Computed values

crystal  symmetry  case  method  remark  result
bare β-Si3N4(0001)  -  C atom (in C2H5S; bonded to 2 H, C and S) of reacted EtSH (split into C2H5S (on N and Si) and H (on Si)), coverage 0.67 per nm²  HSE06 ΔSCF on r²SCAN+rVV10 geometries  its lab check passed, but had no case like this; the surface is metastable, as it has a lower form; other products may be lower  C 1s binding energy (referenced to the vacuum level of the adsorbate-free surface, calibrated to one measured line) 291.01 eV
Si adatom on the Mo(110) surface with an initial C areal density of 12.5 nm⁻²  -  1.12 nm² cell  rev-vdW-DF2  the surface itself rearranges; the layer rearranges into a lower form than its reference; the layer has a lower arrangement that the search missed; may include a further rebuilding of the surface  nearest surface Mo distance from adsorbate Si 2.43 Å
Lu-Au compound LuAu₂  I4/mmm  r2SCAN structure  HSE06 + Boltzmann transport with a constant relaxation time  the same calculation in r2SCAN missed its lab check on Hall coefficients for a constant mean free path  initial slope dρ_H/dB of the ordinary Hall resistivity for B ∥ a at 295 K (negative if electron-like) -3.76 ×10⁻¹⁰ m³/C; ordinary Hall coefficient R_0 in the low-field limit (T = 295 K, H ∥ c, negative for electrons) 1.09 ×10⁻¹⁰ m³/C; direction-averaged initial slope dρ_H/dB of the ordinary Hall resistivity at 295 K (negative if electron-like) -2.15 ×10⁻¹⁰ m³/C
gaseous TiF4(OH2)⁻  -  doublet, in loosely held pieces, anion of: aquatetrafluorotitanium  ωB97X-D3(BJ)  -  zero-point energy 0.882 eV; harmonic frequency of the softest vibrational mode 35 cm-1; highest harmonic vibrational frequency 3807 cm-1
gas-phase dissociation SiMe3(NHSiMe3)⁺ → SiMe3⁺ + NHSiMe3  -  -  ωB97M-V//ωB97X-D3(BJ)  not checked against measurements  energy of dissociation at 0 K 2.81 eV
aqueous cleavage of the Si-O bond of Si(CH3)3-OSi(OH)3 (a cluster model of a silylated oxide or low-k film) by F⁻  -  3 further explicit waters, etchant at 1 mol/L, associative path  LC-ωPBE-D3(BJ)/SMD//B3LYP-D4  this method missed its lab check  ΔG(separated reactants → reactant complex) at 25 °C 22.4 kJ mol⁻¹; activation free energy from the separated reactants to the first transition state (Si–F bond formation) at 25 °C 101.1 kJ mol⁻¹; ΔG of the adduct intermediate with respect to the separate reactants at 25 °C 89.0 kJ mol⁻¹; Gibbs free energy of TS2 (Si–O bond cleavage) relative to the separated reactants at 25 °C 93.4 kJ mol⁻¹; free energy of the product complex with respect to the isolated reactants at 25 °C 63.4 kJ mol⁻¹
adsorption system of B₂H₆ on hydroxylated ZrO₂(1̄11) (monoclinic phase), 4.5 bridging OH nm^-2  -  coverage 0.75 per nm², intact  ωB97M-V//r²SCAN+rVV10  not checked against measurements; at best metastable, as a reacted form is lower in r2SCAN+rVV10  adsorption energy (negative if bound) -0.58 eV
anatase (TiO₂)  -  Co on the Ti site, in its lowest form at each charge  DD-r²SCAN  not checked against measurements  charge-state -1 relaxation volume, Fermi level pinned to the valence band edge 0.4 Å3; V_rel (q = -1, E_F = CBM) 0.6 Å3
Si₀.₅Ge₀.₅(100)(2×1) with one H per dimer atom  -  etch step (*Ge)(*GeH)(*Si)SiH + H2O(g) → (*Ge)(*Si)SiH(OH) + *GeH2 (H2O breaking the Si-Ge dimer bond), at a site where one Si atom starts bonded to H at 1.49, Si at 2.36, Ge at 2.40, Ge at 2.45 Å, 1.22 nm² cell  ωB97M-V//r²SCAN+rVV10  r2SCAN+rVV10 missed its lab check on barriers; one random arrangement of the alloy  barrier height measured from the adsorbed state 1.24 eV; E_TS relative to the separated reactants 1.05 eV; backward reaction barrier 1.84 eV; maximum energy climb along the reaction path, from any state to a later one 1.24 eV
amorphous Al2O3 with 7.2 OH per nm²  -  reaction C6H6O3P* + H* → PhPO3H2 at a full inhibitor layer of phenylphosphonic acid (bound by PhPO3H2 + OH* → PC6H6O3* + H2O; 3.6 per nm²), 1.11 nm² cell  transition-state theory on rev-vdW-DF2//r²SCAN+rVV10  r2SCAN+rVV10 missed its lab check on layers' densities and losses; one patch of a glass that a learned potential made; other bonds change too; the loss may only thin the layer; the saddle may be that of another motion; the slab has a lower form; with estimated vibrations  lg(r_net / s⁻¹) per site, competing pathways excluded, T = 150 °C -26.1; lg(r_net / s⁻¹) per site, competing pathways excluded, T = 250 °C -17.6; lg(r_net / s⁻¹) per site, competing pathways excluded, T = 350 °C -11.9; lg(r_net / s⁻¹) per site, competing pathways excluded, T = 450 °C -7.8
perovskite (SrTiO₃)_4 containing 1 Ti-site In and 1 O-site F  -  lowest arrangement found, stress-free, space group P1  r²SCAN+rVV10  not checked against measurements  fraction of O character at the top of the valence band 0.97; Ti character of the CBM 0.91; O character of the CBM 0.06
cyclo[CH(SiH3)CHCHCHCH] adsorbed on Ru/Si-terminated CsCl-type RuSi(110)  -  -  detailed balance with unit sticking on rev-vdW-DF2  this method missed its lab check on binding energies  log10 of the desorption rate constant in s⁻¹ at 200 °C -6.7; log10 of the desorption rate constant in s⁻¹ at 300 °C -2.1; log10 of the desorption rate constant in s⁻¹ at 400 °C 1.0
gas-phase ion-pair dissociation e⁻ + MnCl(CO)₂ → Mn(CO)₂⁺ + Cl⁻ + e⁻  -  -  r²SCAN-D4//ωB97X-D3(BJ)  not checked against measurements  thermochemical onset at 0 K 7.44 eV
gallium arsenide (GaAs)  F4̄3m  primary knock-on arsenic atom, bonded to 4 Ga, 144-atom cell at 0 K, kicked along [0.75 0.4 1], 54° from pointing at a bonded neighbour, on a line that passes 1.3 Å from the As atom 3.8 Å ahead  r²SCAN molecular dynamics  not checked against measurements  E_d (any lasting lattice damage) 13.7 eV; threshold displacement energy for Frenkel pair formation (not necessarily involving the struck atom) 15.0 eV
Si(111) covered with hydrogen except at the reacting site  -  band of the antisymmetric P-H stretch of PH2 bonded to Si (one mode per cell) at the reacting site after the step PH3(g) → PH2* + H* (at two neighbouring top atoms (bare Si and bare Si)), 1.2 nm² cell  rev-vdW-DF2  not checked against measurements; the product may have lower forms  infrared intensity I_⊥ (per cell, field perpendicular to the surface plane) 0.0 km/mol
reaction Cu(hfac)(cod)* → Cu(CF3C(O)CC(CF3)O)(cod)* + H* on Cu(111)  -  cod: 1,5-cyclooctadiene, hfac: hexafluoroacetylacetonate  optB88-vdW//rev-vdW-DF2  this method puts whole depositions too far uphill  ΔE_r (each adsorbed species calculated separately) 0.43 eV
amorphous In-Zn oxide (In:Zn = 1:5)  -  O atom (neighbours Zn at 1.94 Å (which has 4 O), Zn at 1.96 Å (4 O), Zn at 2.00 Å (4 O), In at 2.20 Å (6 O)), defect-free, quenched sample 1  LAK ΔSCF on r²SCAN geometries  not checked against measurements; a learned potential made the glass  O 1s binding energy relative to the average for oxygen in the defect-free film 0.19 eV
decomposition of surface-bound AlH(CH₃)I to surface-bound AlHI and CH₃ on aluminum-terminated Al₃Ta(110)  -  -  RPBE//rev-vdW-DF2  the saddle has no imaginary mode on a rigid slab  activation barrier relative to the adsorbed reactant 0.87 eV; saddle-point energy with respect to the gaseous reactant -0.53 eV
c-In₂O₃  -  N on the O site, charge 0, spin 1/2, about C1 symmetry, nucleus: O with 4 In at 2.17 to 2.21 Å, 2.84 Å from the atom with the most spin  DD-PBE0 on HSE06 geometries  -  isotropic part of the ¹⁷O hyperfine tensor -10.2 MHz; electron–nuclear dipolar coupling constant T for ¹⁷O (A∥ = A_iso + 2T) -6.44 MHz; e²qQ/h for ¹⁷O 0.94 MHz; spin-up minus spin-down electron count in the atom's Voronoi cell 0.035 electrons
m-HfO₂  -  Re on the Hf site, net spin 3 μB at charge 0 and 2 μB at charge -1  HSE06  such barriers missed their lab check, and real ones can be far lower  classical barrier to electron trapping by the defect in charge state 0, from configuration-coordinate curves 0.02 eV; ΔE_b for e⁻ capture (Marcus), initial charge state 0 0.02 eV
adsorbed Cu6 cluster on the basal plane of monolayer 1T-SnS₂  -  lowest form found, unreacted with the surface  r²SCAN+rVV10  this method missed its lab check; a larger cell may hold a lower, longer shape; rests on an intact structure that is metastable against reacting with the surface  energy gain per atom on clustering of isolated adatoms (positive if clustering is favorable) -0.19 eV; adatom detachment energy (one atom, final state an isolated adatom) 0.08 eV; formation energy per atom with respect to bulk metal 1.16 eV; E_b/n relative to isolated gas-phase atoms (positive = bound) 2.98 eV; energy cost of dividing into two surface-bound clusters with 4 and 2 atoms 0.58 eV
aqueous cleavage of the Ge-Ge bond of GeH3-GeH3 (a cluster model of germanium) by HF  -  3 further explicit waters, etchant at 1 mol/L, direct path with no adduct  DLPNO-CCSD(T)/CBS//B3LYP-D4 plus ωB97M-V/SMD solvation  this method missed its lab check  ΔG(separated reactants → reactant complex) at 25 °C 29.8 kJ mol⁻¹; activation free energy with respect to the isolated reactants at 25 °C (Ge–Ge scission with Ge–F formation and 4 H transfers) 171.9 kJ mol⁻¹
interstitial O at the (10-12) twin boundary in WC-type TaN  -  one solute atom per 0.69 nm²  PBEsol  not checked against measurements  ΔW_sep per solute atom (Rice-Wang), solute at the most stable site of either fracture surface, negative for embrittlement -2.46 eV
amorphous indium gallium zinc oxide with an atomic ratio of In:Ga:Zn = 1:2:1  -  O atom (bonded to 2 In and 1 Ga; 2.68 Å from the defect) at interstitial H (charge -1; as a hydroxyl; nearest metals Zn at 2.3 Å, Zn at 2.4 Å, Ga at 2.5 Å, In at 2.7 Å and In at 3.0 Å)  r2SCAN  not checked against measurements; a learned potential made the glass; metals trap two of the electrons, and in HSE06 such forms are almost never as stable as charge +1; without the cell's charged background, about 0.2 eV higher per unit of positive charge; with the core hole its sign may differ  initial-state oxygen 1s core-electron binding energy minus its mean value in the film without defects -0.18 eV; ΔE_B(O 1s, initial state) with respect to the same site in the defect-free cell -0.10 eV